DFT results

Sn2CdBeAs4 in I-4, tetragonal was studied in r2SCAN+rVV10, where its density equals 5.51 g/cm³, its energy above competing phases equals 22 meV/atom and its cohesive energy equals 3.25 eV/atom.

Within r2SCAN meta-GGA, MnNi7 in P4/mmm is found to have a density of 8.91 g/cm³, an energy above competing phases of 15 meV/atom, a cohesive energy of 4.56 eV/atom and a states at Fermi level of 1.07 per eV per atom.

Within r2SCAN+rVV10, NiTaNa2Se4 in C2/c, monoclinic is found to have a density of 4.86 g/cm³, an energy above competing phases of 84 meV/atom and a cohesive energy of 4.18 eV/atom.

Li4FeW2SbO12 in P1 was studied in r2SCAN+U, where its density equals 6.30 g/cm³ and its energy above competing phases equals 42 meV/atom.

Within r2SCAN+rVV10, TaInBa2O6 in Fm-3m, cubic is found to have a density of 7.79 g/cm³, an energy above competing phases of -78 meV/atom and a cohesive energy of 6.28 eV/atom.

Within r2SCAN meta-GGA, ThCu2Na2Te4 in C2/m, monoclinic is found to have a density of 5.93 g/cm³, an energy above competing phases of 36 meV/atom and a cohesive energy of 3.68 eV/atom.

ordered chalcopyrite SnZnP2 was studied in r2SCAN+rVV10, where its density equals 4.57 g/cm³, its energy above competing phases equals -32 meV/atom and its cohesive energy equals 3.33 eV/atom. In the lab, it shows a density of 4.527 g/cm³ (chalcopyrite, X-ray).

Within r2SCAN meta-GGA, Ag3SF in R3 is found to have a density of 6.45 g/cm³, an energy above competing phases of 27 meV/atom and a cohesive energy of 3.02 eV/atom.

Within r2SCAN meta-GGA, PbZrO4 in Pnc2 is found to have a density of 7.70 g/cm³, an energy above competing phases of 41 meV/atom and a cohesive energy of 5.62 eV/atom.

Within r2SCAN meta-GGA, Al6Na8Si6O25 in R3, rhombohedral is found to have a density of 2.20 g/cm³, an energy above competing phases of 55 meV/atom and a cohesive energy of 5.72 eV/atom.

ZrCl in R-3m, rhombohedral was studied in r2SCAN+D4, where its density equals 4.57 g/cm³, its energy above competing phases equals -60 meV/atom and its states at Fermi level equals 0.22 per eV per atom.

Within r2SCAN meta-GGA, W7NbTa24 in Fm-3m, cubic is found to have a density of 17.01 g/cm³, an energy above competing phases of 24 meV/atom, a cohesive energy of 7.94 eV/atom and a states at Fermi level of 1.06 per eV per atom.

Within r2SCAN meta-GGA, AlGe in P21/c, monoclinic is found to have a density of 3.93 g/cm³, an energy above competing phases of 35 meV/atom and a cohesive energy of 3.70 eV/atom.

Sc2BiTe in P63/mmc was studied in r2SCAN+rVV10, where its density equals 6.79 g/cm³, its energy above competing phases equals 12 meV/atom, its cohesive energy equals 4.49 eV/atom and its states at Fermi level equals 0.61 per eV per atom.

Within DFT (PBEsol), Hf3CN2 in Immm, orthorhombic is found to have a density of 13.62 g/cm³, an energy above competing phases of -2 meV/atom and a states at Fermi level of 0.27 per eV per atom.

K2ZnN4H8 in P21/c, monoclinic was studied in r2SCAN meta-GGA, where its density equals 2.13 g/cm³, its energy above competing phases equals -18 meV/atom and its cohesive energy equals 3.14 eV/atom. In experiments on K2ZnN4H8 (P-1), the density is 1.98 g/cm³ (single crystal, measured density).

Within PBE0, CrGa15Si16O48 in Cm, monoclinic is found to have a density of 4.20 g/cm³ and an energy above competing phases of 91 meV/atom.

ZrAuCd in P63/mmc was studied in r2SCAN meta-GGA, where its density equals 11.17 g/cm³, its energy above competing phases equals -46 meV/atom, its cohesive energy equals 3.87 eV/atom and its states at Fermi level equals 0.49 per eV per atom.

Sc15LiC8 in P3m1, trigonal was studied in r2SCAN meta-GGA, where its density equals 2.98 g/cm³, its energy above competing phases equals 77 meV/atom, its cohesive energy equals 5.61 eV/atom and its states at Fermi level equals 0.26 per eV per atom.

Within r2SCAN meta-GGA, CuAg24P23S24 in Cm, monoclinic is found to have a density of 4.59 g/cm³, an energy above competing phases of 53 meV/atom and a cohesive energy of 3.22 eV/atom.

Cr2Ti3Ge3 in P63/mcm, hexagonal was studied in r2SCAN+rVV10, where its density equals 6.47 g/cm³, its energy above competing phases equals 30 meV/atom, its cohesive energy equals 4.80 eV/atom and its states at Fermi level equals 0.87 per eV per atom.

Mg11Cu2O13 in Immm, orthorhombic was studied in r2SCAN meta-GGA, where its density equals 4.16 g/cm³, its energy above competing phases equals 41 meV/atom, its cohesive energy equals 5.04 eV/atom and its states at Fermi level equals 0.26 per eV per atom.

Within r2SCAN meta-GGA, CoTh5Se4 in I4/m is found to have a density of 9.72 g/cm³, an energy above competing phases of 8 meV/atom, a cohesive energy of 5.91 eV/atom and a states at Fermi level of 0.57 per eV per atom.

Within r2SCAN meta-GGA, Sc5AsTe5 in Cm, monoclinic is found to have a density of 5.32 g/cm³, an energy above competing phases of 56 meV/atom, a cohesive energy of 4.55 eV/atom and a states at Fermi level of 0.49 per eV per atom.